Compound & System & Method & Remark & SAM thickness (uncoated surface's top atom to molecules' top atom, H atoms excluded) [Å] \\
\hline
Si(110):H (1 H per topmost Si) & ordered monolayer of the alkene C12H7F17 (Si-H* + R-CH=CH2 → Si-CH2CH2R*, R = 1H,1H,2H,2H-perfluorodecyl), 3.19 molecules per square nanometre, with 2 in the computational cell & rev-vdW-DF2 & this kind of calculation missed its lab check & 13.9 \\